Computed values

the Sr-Fe-Al compound SrFe₄Al₈ (I4/mmm, tetragonal) was studied in r²SCAN, where its mean interband ε2 from 800 to 2500 nm equals 33.
LiTiSi2O6 (C2/c) was studied in r²SCAN+U, where its electrons per atom (filled shells, Ti 3d) equals 2.1, its band centre from the valence band top (filled shells, Ti 3d) equals -3.36 eV, its electrons per atom (filled shells, Si 3p) equals 0.9, its band centre from the valence band top (filled shells, Si 3p) equals -7.13 eV, its electrons per atom (filled shells, O 2p) equals 5.2 and its band centre from the valence band top (filled shells, O 2p) equals -5.33 eV.
Within r²SCAN, the Sc-Ni-Ir compound Sc₃NiIr₂ (P4/mmm, tetragonal) is found to have a field gradient Vzz (Ni) of -0.16 ×10²¹ V/m², a field gradient's asymmetry (Ni) of 0.00, a quadrupole coupling size (Ni) of 0.635 MHz and a highest NQR line (Ni) of 0.317 MHz.
RbLu₂CuSeS₃ (Cmcm, orthorhombic) was studied in r²SCAN shifted to the HSE06 gap, where its refractive index at long wavelengths equals 2.41, its electronic permittivity equals 5.81, its refractive index at 589 nm equals 2.57, its birefringence at long wavelengths equals 0.138, its birefringence at 589 nm equals 0.178 and its onset of direct absorption at 1 per μm equals 2.29 eV.